Q: What does r²SCAN give for ZrIr3B2 (P6/mmm, #191)?
A: The bare conduction-electron plasma energy E_p is 4.93 eV, the minimum unscreened ħω_p over polarizations is 3.46 eV, the lowest plasmon frequency is 10.17 eV, the solar absorptance of an opaque sample is 44 %, the VLT (10 nm film) is 21 % and the width of the photon-energy range with hyperbolic dispersion is 0.25 eV.

Task: estimate the r²SCAN result for TiNbGe (P4/nmm, #129).
Answer: bare conduction-electron plasma energy E_p 2.95 eV, lowest plasmon frequency 18.68 eV, solar absorptance of an opaque sample 43 %, VLT (10 nm film) 23 % and average interband ε₂ between 800 and 2500 nm 41

Q: What does r²SCAN give for Y2WRu5B2 (P4/mbm, #127)?
A: The bare conduction-electron plasma energy E_p is 3.49 eV, the minimum unscreened ħω_p over polarizations is 2.95 eV, the lowest plasmon frequency is 13.62 eV, the solar absorptance of an opaque sample is 45 %, the VLT (10 nm film) is 15 % and the width of the photon-energy range with hyperbolic dispersion is 0.00 eV.

Q: What does r²SCAN give for Zr4In (Imma, #74)?
A: The bare conduction-electron plasma energy E_p is 2.30 eV, the minimum unscreened ħω_p over polarizations is 1.88 eV, the lowest plasmon frequency is 15.76 eV, the plasmonic quality factor −ε_1/ε_2 at 633 nm is 0.07, the solar absorptance of an opaque sample is 40 % and the VLT (10 nm film) is 22 %.

Task: estimate the r²SCAN result for Sc5TiCu6 (Immm, #71).
Answer: bare conduction-electron plasma energy E_p 3.60 eV, minimum unscreened ħω_p over polarizations 2.96 eV, lowest plasmon frequency 13.30 eV, plasmonic quality factor −ε_1/ε_2 at 633 nm 0.32, solar absorptance of an opaque sample 43 % and VLT (10 nm film) 47 %

Task: estimate the r²SCAN result for SrLaIn2 (Pmmm, #47).
Answer: bare conduction-electron plasma energy E_p 3.61 eV, minimum unscreened ħω_p over polarizations 2.77 eV, lowest plasmon frequency 10.95 eV, plasmonic quality factor −ε_1/ε_2 at 633 nm 0.30, solar absorptance of an opaque sample 40 % and VLT (10 nm film) 27 %

Q: What does r²SCAN give for Sc2RhCu (Fm-3m, #225)?
A: The bare conduction-electron plasma energy E_p is 5.60 eV, the lowest plasmon frequency is 12.72 eV, the plasmonic quality factor −ε_1/ε_2 at 633 nm is 0.14, the solar absorptance of an opaque sample is 40 %, the VLT (10 nm film) is 45 % and the average interband ε₂ between 800 and 2500 nm is 25.

Task: estimate the r²SCAN result for Gd2TcGa6 (Fm-3m).
Answer: bare conduction-electron plasma energy E_p 4.13 eV, lowest plasmon frequency 14.54 eV, solar absorptance of an opaque sample 49 %, VLT (10 nm film) 23 % and average interband ε₂ between 800 and 2500 nm 22

Q: What does r²SCAN give for Ta4MoIr5 (P4/mmm, #123)?
A: The bare conduction-electron plasma energy E_p is 7.19 eV, the minimum unscreened ħω_p over polarizations is 6.34 eV, the lowest plasmon frequency is 14.39 eV, the solar absorptance of an opaque sample is 38 %, the VLT (10 nm film) is 17 % and the width of the photon-energy range with hyperbolic dispersion is 0.00 eV.

Q: What does r²SCAN give for TbNiGa4 (Cmcm, #63)?
A: The bare conduction-electron plasma energy E_p is 4.78 eV, the minimum unscreened ħω_p over polarizations is 3.63 eV, the lowest plasmon frequency is 14.61 eV, the plasmonic quality factor −ε_1/ε_2 at 633 nm is 0.12, the solar absorptance of an opaque sample is 36 % and the VLT (10 nm film) is 17 %.

Task: estimate the r²SCAN result for Cu2Au7Al2 (C2/m).
Answer: bare conduction-electron plasma energy E_p 6.23 eV, minimum unscreened ħω_p over polarizations 5.53 eV, plasmonic quality factor −ε_1/ε_2 at 633 nm 1.4, solar absorptance of an opaque sample 26 %, VLT (10 nm film) 39 % and width of the photon-energy range with hyperbolic dispersion 0.00 eV

Q: What does r²SCAN give for Ba2Au2Al6Ge3 (I4mm, #107)?
A: The bare conduction-electron plasma energy E_p is 3.04 eV, the minimum unscreened ħω_p over polarizations is 0.91 eV, the lowest plasmon frequency is 12.58 eV, the solar absorptance of an opaque sample is 49 %, the VLT (10 nm film) is 21 % and the width of the photon-energy range with hyperbolic dispersion is 0.00 eV.